formula, space group, case, theory, remark, result, observed
fluorite-type NiSi2, -, "Ti(Si) center, 1/16 substitution", PBEsol, -, density of states N(E) averaged over approximately EF ± 0.4 eV 0.320 states/eV per atom, -
Ti5V3C2N2, "Cm, monoclinic", "Si(C) center (next to 3 Ti and 3 V), 1/4 substitution", MS-B86bl, doubtful: it includes the strain energy of another functional's geometry, ΔE_sub 3.02 eV, -
Cs4CaF5, "I4/m, tetragonal", "neutral V(Cs) center, supercell of 30 atoms", HSE06, -, density of states N(E) averaged over approximately EF ± 0.4 eV 0.140 states/eV per atom, -
Nb3TeCl7, "P-3m1, trigonal", -, HSE06+D3(BJ), -, calculated electronic band gap 1.57 eV, -
RuRhNi2Cu8, "I4/mmm, tetragonal", -, LDA, -, density of states N(E) averaged over approximately EF ± 0.4 eV 0.906 states/eV per atom; largest local spin magnetic moment μ_spin 0.000 μ_B, -
Fe2Co5Ni5, "C2/m, monoclinic", -, HSE06, "doubtful: the cells may be in different spin or electronic states, so their differences needn't come from the stated change", density of states N(E) averaged over approximately EF ± 0.4 eV 0.283 states/eV per atom; spin polarization around the Fermi energy -27.17 %, -
Zr2O(110) slab, "Pnnm, orthorhombic", t_film = 11.4 Å, HSE06, doubtful: it includes the strain energy of another functional's geometry, E_surf 2.11 J m-2, -
Co7Cu2Ag, "Amm2, orthorhombic", -, EAM (force field), -, volume per atom 12.0 Å³ per atom, -
Co3Pd(100) slab, "I4/mmm, tetragonal", t_film = 3.6 Å, r2SCAN, -, density of states N(E) averaged over approximately EF ± 0.2 eV 0.767 states/eV per atom; spin polarization around the Fermi energy -62.55 %; largest local spin magnetic moment μ_spin 2.121 μ_B, -
Ti2Nb2C3N, "R-3m, rhombohedral", "Pb(Ti) center, 1/8 substitution", HSE06, -, density of states N(E) averaged over approximately EF ± 0.4 eV 0.286 states/eV per atom, -
Ti3Co5, "Cmmm, orthorhombic", "W(Ti) center (10-fold site), 1/12 substitution", PBEsol, -, density of states N(E) averaged over approximately EF ± 0.4 eV 0.757 states/eV per atom; total spin magnetic moment of the cell 0.000 μ_B; largest local spin magnetic moment μ_spin 0.000 μ_B, -
W2SSe2Te, P3m1, -, GW (G0W0 from r²SCAN), -, calculated width of the largest electronic gap close to EF 0.981 eV; calculated HOMO-LUMO gap 0.981 eV, -
Cu2CdSiSe3Te, "Cm, monoclinic", -, HSE06, -, calculated minimum vertical band gap 1.411 eV, -
BaIrIn2, Cmcm, "(110) surface, 8.2 Å film", r²SCAN+D3(BJ)-ATM, -, WF 3.80 eV, -
Sc2RuAl3, "P6_3/mmc, hexagonal", -, PBEsol, -, E_f -0.64 eV atom⁻¹, -
Pd12AgSn3, "P4/mmm, tetragonal", "Bi(Sn) center (site 1 of 2), 1/6 substitution", PBEsol, -, density of states N(E) averaged over approximately EF ± 0.4 eV 0.681 states/eV per atom, -
BaPbO2, "Pmc2_1, orthorhombic", -, SevenNet-l3i5+D3(BJ) (machine-learned potential), -, volume per atom 20.2 Å³ per atom, -
IrNi2AgO6, "R3, rhombohedral", -, r2SCAN, doubtful, density of states N(E) averaged over approximately EF ± 0.4 eV 0.564 states/eV per atom; spin polarization around the Fermi energy 5.32 %; largest local spin magnetic moment μ_spin 1.437 μ_B, -
IrSiTe(010) slab, "P2_1/c, monoclinic", t_film = 12.5 Å, LDA, -, calculated electronic band gap 0.16 eV, -
BiSbOS2, "Cmc2_1, orthorhombic", -, r2SCAN, -, ⟨dNN⟩ for Sb 2.165 Å, -
MnAl6Si2, P-62m, -, PBEsol, -, density of states N(E) averaged over approximately EF ± 0.2 eV 0.334 states/eV per atom; GH 59.11 GPa; E_Hill 149.0 GPa; C11 200.0 GPa; C12 63.97 GPa; C13 72.79 GPa, -
LiCl(11-20) slab, "P6_3/mmc, hexagonal", t_film = 10.6 Å, HSE06, -, calculated electronic band gap 7.37 eV, "bulk LiCl (rock-salt, Fm-3m): band gap = 9.5 eV (approximate)"
VWRu, "P4/nmm, tetragonal", -, PET-OMat-S (machine-learned potential), without LO-TO splitting, highest-frequency Γ mode without LO–TO splitting 273 1/cm, -
YAuIn, "P31m, trigonal", "neutral In(Y) center, supercell of 27 atoms", LDA, -, density of states N(E) averaged over approximately EF ± 0.4 eV 0.446 states/eV per atom, -